Computed values

When LaMnO3 (space group Imma) is calculated with r²SCAN, the theoretical density is 6.71 g/cc, the cohesive energy per atom is 6.14 eV atom⁻¹ and the DOS at the Fermi level is 0.11 per eV per atom. Measurements on LaMnO3 (Pnma) find a density of 6.84 g/cm³. Measurements on LaMnO3 (perovskite, Pnma) find a cohesive energy of 6.084 eV per atom.